Simulation summary

[r2SCAN] orthorhombic scandium indium germanide Sc₄In₃Ge in Pmm2: ε_1 at 633 nm = 5.3, Im(ε) at 633 nm = 14
[r2SCAN] L21 Cu₂InZr: ε_1 at 633 nm = 1.0, Im(ε) at 633 nm = 17
[r2SCAN] Tb6Ni2Sn in Immm: ε_1 at 633 nm = -2.2, Im(ε) at 633 nm = 18
[r2SCAN] monoclinic scandium platinum gallium germanide ScPtGaGe in C2/m: ε_1 at 633 nm = 4.8, Im(ε) at 633 nm = 22
[r2SCAN] tetragonal Ba-Y-Ga compound BaYGa in P4/nmm: ε_1 at 633 nm = 8.3, Im(ε) at 633 nm = 21
[r2SCAN] V2PdC in R-3m: ε_1 at 633 nm = -6.7, Im(ε) at 633 nm = 24
[r2SCAN] TaRuCu2 in I4/mmm: ε_1 at 633 nm = 15, Im(ε) at 633 nm = 29
[r2SCAN] orthorhombic Cr-Co compound CrCo₃ in Pmmn: ε_1 at 633 nm = -3.6, Im(ε) at 633 nm = 42
[r2SCAN] rhombohedral La-Pd-Zn compound LaPd₂Zn in R3̄m: ε_1 at 633 nm = -4.4, Im(ε) at 633 nm = 11
[r2SCAN] cubic Cu-Au compound CuAu in Pm3̄m: ε_1 at 633 nm = -12, Im(ε) at 633 nm = 6.2
[r2SCAN] orthorhombic Y-Sc-Rh compound YSc₃Rh₂ in Pmc2₁: ε_1 at 633 nm = 0.00, Im(ε) at 633 nm = 17
[r²SCAN+rVV10] YAuSnTe3 in Cmcm: ε_1 at 633 nm = 22, Im(ε) at 633 nm = 19
[r2SCAN] rhombohedral strontium niobium oxide SrNbO₃ in R3̄c: ε_1 at 633 nm = -1.4, Im(ε) at 633 nm = 0.43
[r2SCAN] tetragonal ordered Zr₀.₂₅Ti₀.₇₅Pd₃ in P4/mmm: ε_1 at 633 nm = 10, Im(ε) at 633 nm = 52
[r2SCAN] La2Pt3AlSi4 in P-4m2: ε_1 at 633 nm = 3.1, Im(ε) at 633 nm = 14
[r2SCAN] hexagonal Ag-Ga compound AgGa in P6̄m2: ε_1 at 633 nm = -30, Im(ε) at 633 nm = 21
[r2SCAN] MgPd5S in P4/mmm: ε_1 at 633 nm = -10, Im(ε) at 633 nm = 21
[r2SCAN] tetragonal Y-Au-Zn-Al compound Y₂Au₄ZnAl₃ in P4̄m2: ε_1 at 633 nm = -10, Im(ε) at 633 nm = 9.7
[r²SCAN+rVV10] rhombohedral strontium phosphide Sr₃P in R3̄m: ε_1 at 633 nm = 0.17, Im(ε) at 633 nm = 5.5
[r2SCAN] hexagonal yttrium cobalt silicide YCo₃Si₂ in P6/mmm: ε_1 at 633 nm = -2.9, Im(ε) at 633 nm = 14
[r2SCAN] tetragonal Mg-Pt compound Mg₂Pt in I4/mcm: ε_1 at 633 nm = -7.8, Im(ε) at 633 nm = 8.4
[r2SCAN] orthorhombic Ba-La-Ag-Al compound BaLaAg₅Al₅ in Pmmm: ε_1 at 633 nm = -4.6, Im(ε) at 633 nm = 23
[r2SCAN] MgZrRhZn in F-43m: ε_1 at 633 nm = 7.8, Im(ε) at 633 nm = 15
[r²SCAN+rVV10] tetragonal copper gold telluride CuAuTe₂ in I4̄2d: ε_1 at 633 nm = -6.3, Im(ε) at 633 nm = 2.0
[r2SCAN] hexagonal Pd-Cu compound Pd₂Cu in P6₃/mmc: ε_1 at 633 nm = -7.8, Im(ε) at 633 nm = 19
[r2SCAN] Sc5Rh4Ir in P4/mmm: ε_1 at 633 nm = -7.5, Im(ε) at 633 nm = 11
[r2SCAN] CPV₂ MAX phase in P6₃/mmc: ε_1 at 633 nm = 2.3, Im(ε) at 633 nm = 20
[r2SCAN] monoclinic GeLaRhSi in P2₁/m: ε_1 at 633 nm = 4.1, Im(ε) at 633 nm = 16
[r2SCAN] monoclinic indium hafnium sulfide InHf₅S₈ in C2/m: ε_1 at 633 nm = 1.7, Im(ε) at 633 nm = 4.1
[r2SCAN] orthorhombic palladium scandium oxide Pd₃ScO₆ in Cmmm: ε_1 at 633 nm = 12, Im(ε) at 633 nm = 11
[r2SCAN] hexagonal Ti-Cu-In compound TiCuIn in P6₃/mmc: ε_1 at 633 nm = 1.5, Im(ε) at 633 nm = 18
[r2SCAN] La3MgNi8 in R3m: ε_1 at 633 nm = 0.47, Im(ε) at 633 nm = 23